Relaxed structures from a DFT study of the aqueous cleavage of the Si-Ge bond of SiH(OH)2-GeH3 (a cluster model of SiGe) by HF2⁻ with NH4⁺; 3 further explicit waters, its parts already together

They can include metastable forms and fragments. Learned potentials proposed many of the starting structures.

The reactants' complex (2 F, 1 Ge, 17 H, 1 N, 5 O and 1 Si atoms, singlet), relaxed in B3LYP-D4 in a continuum of water:
27
pbc="F F F"
O -0.691 1.714 -0.098
Si 0.724 1.622 -0.948
O 1.703 0.406 -0.399
Ge 0.078 1.233 -3.214
F -0.736 2.692 2.276
F -0.265 1.031 3.774
N 0.984 -0.803 2.149
O -2.491 -0.347 -0.277
O -0.838 -2.313 0.568
O 1.14 -2.031 -1.306
H -0.7 2.108 0.823
H 1.495 2.871 -0.733
H 1.554 -0.512 -0.772
H -0.611 2.478 -3.813
H -0.919 0.058 -3.293
H 1.293 0.889 -4.101
H -0.5 1.85 3.06
H 0.28 -1.444 1.726
H 0.522 -0.148 2.817
H 1.705 -1.346 2.635
H 1.413 -0.264 1.374
H -2.701 -0.436 -1.22
H -1.882 0.43 -0.227
H -1.323 -3.124 0.782
H -1.516 -1.654 0.257
H 0.435 -2.279 -0.658
H 1.847 -2.682 -1.18

The products' complex (2 F, 1 Ge, 17 H, 1 N, 5 O and 1 Si atoms, singlet), relaxed in B3LYP-D4 in a continuum of water:
27
pbc="F F F"
O 0.985 -0.43 -1.994
Si 0.401 0.776 -2.923
O -1.095 1.246 -2.546
Ge 0.213 -1.545 2.87
F -1.729 1.478 -0.137
F 1.454 1.986 -2.663
N 0.525 2.236 1.012
O 2.483 0.352 0.205
O -0.598 -2.32 -1.125
O -2.49 -0.972 0.243
H -2.214 -0.016 0.163
H 0.464 0.49 -4.361
H -1.372 1.354 -1.571
H 0.954 -1.962 4.154
H 0.024 -0.02 2.862
H -1.166 -2.228 2.832
H -1.319 -1.864 -0.61
H 2.005 -0.001 -0.581
H 0.429 2.271 2.031
H 1.276 1.551 0.759
H 0.785 3.167 0.671
H 1.031 -1.976 1.642
H 2.489 -0.383 0.839
H 0.372 -1.172 -1.689
H -1.051 -2.779 -1.849
H -0.396 1.938 0.574
H -2.459 -1.175 1.191

An intermediate (2 F, 1 Ge, 17 H, 1 N, 5 O and 1 Si atoms, singlet), relaxed in B3LYP-D4 in a continuum of water:
27
pbc="F F F"
O 1.089 -0.505 -1.915
Si 0.694 0.799 -2.813
O -0.853 1.244 -2.682
Ge -0.359 -1.297 2.907
F -1.916 1.322 -0.369
F 1.644 2.014 -2.301
N 0.195 2.025 1.143
O 2.054 -0.077 0.522
O -0.868 -2.395 -1.422
O -2.219 -1.009 0.289
H -2.111 -0.003 0.008
H 1 0.56 -4.225
H -1.298 1.29 -1.779
H 1.161 -1.651 2.524
H 0.013 0.019 3.729
H -0.41 -2.271 4.165
H -1.726 -1.572 -0.409
H 1.48 -0.387 -1.001
H -0.038 1.963 2.14
H 0.95 1.34 0.931
H 0.517 2.975 0.93
H 1.817 -0.728 1.216
H 3.015 0.044 0.592
H -0.142 -1.779 -1.679
H -1.347 -2.588 -2.244
H -0.656 1.795 0.567
H -1.685 -1.13 1.174

An intermediate (2 F, 1 Ge, 17 H, 1 N, 5 O and 1 Si atoms, singlet), relaxed in B3LYP-D4 in a continuum of water:
27
pbc="F F F"
O -0.806 1.447 0.671
Si -1.965 0.46 -0.078
O -2.084 -0.573 1.42
Ge -1.384 -1.496 -1.354
F -0.478 -2.13 2.204
F -1.826 1.46 -1.562
N 2.259 -0.421 -1.124
O 0.761 1.631 -2.38
O 0.887 1.388 2.796
O 1.892 -0.894 1.594
H -0.508 2.184 0.117
H -3.38 0.886 0.059
H -2.473 -0.13 2.191
H -1.077 -1.195 -2.84
H -0.154 -2.254 -0.803
H -2.544 -2.524 -1.349
H -1.198 -1.422 1.847
H 2.062 -1.298 -1.617
H 1.096 -1.442 1.765
H 1.666 0.338 -1.535
H 3.248 -0.185 -1.256
H -0.202 1.586 -2.192
H 0.837 1.532 -3.341
H 0.226 1.447 2.062
H 1.396 2.211 2.744
H 1.681 -0.049 2.057
H 2.067 -0.558 -0.096

An intermediate (2 F, 1 Ge, 17 H, 1 N, 5 O and 1 Si atoms, singlet), relaxed in B3LYP-D4 in a continuum of water:
27
pbc="F F F"
O -0.486 -2.272 -0.169
Si -1.071 -2.224 1.355
O -0.743 -0.835 2.137
Ge -1.898 -0.03 -2.117
F -0.298 -3.434 2.101
F 0.614 2.557 0.971
N 1.509 1.339 -1.44
O 1.691 0.148 2.029
O 2.102 -1.208 -0.365
O -1.562 1.614 1.16
H -0.934 -1.651 -0.837
H -2.51 -2.479 1.453
H -1.408 0.714 1.54
H -3.04 -0.035 -3.228
H -0.911 0.927 -2.945
H -2.547 1.19 -1.291
H 1.494 1.058 1.735
H 0.696 1.252 -2.07
H 1.807 0.386 -1.131
H 2.276 1.81 -1.932
H 1.232 1.891 -0.607
H 0.206 -0.482 2.153
H 2.008 -0.312 1.219
H 2.805 -1.813 -0.647
H 1.265 -1.724 -0.382
H -1.928 1.454 0.261
H -0.37 2.159 1.045
